Simulation summary

rev-vdW-DF2//r2SCAN+rVV10 run on amorphous HfO2 surface bearing 6.7 OH groups per nm², reaction O-H* + GaMe3 → O-GaMe2* + CH4 (GaMe3 = trimethylgallium) at a full inhibitor layer of (dimethylamino)trimethylsilane (bound by SiMe3(NMe2) + H* → SiC3H9* + C2H7N; 2.5 per nm²), 1.19 nm² cell (remark: not checked against measurements; one patch of a glass that a learned potential made) finished: E_TS relative to the separated reactants = 0.11 eV, ΔE‡ (from the adsorbed state) = 0.52 eV, transition-state destabilization by the inhibitor (positive if raised), inhibited minus uninhibited surface at their respective best sites = 0.54 eV, energy of the adsorbed products relative to the separated reactants = -1.38 eV, E(separated products) − E(separated reactants) = -1.41 eV